Task: estimate the optB86b-vdW result for a 2D slab of VSn2S6 (R-3, rhombohedral) (1-layer-thick film).
Answer: density of electronic states g(E) within roughly 0.2 eV on either side of the Fermi level 0.353 states/eV per atom

Q: What does LDA give for a neutral manganese vacancy defect in alpha-PbO2-type MnF2 (24-atom cell, F-rich growth conditions) (remark: doubtful: it includes the strain energy of another functional's geometry)?
A: The formation energy is -5.02 eV.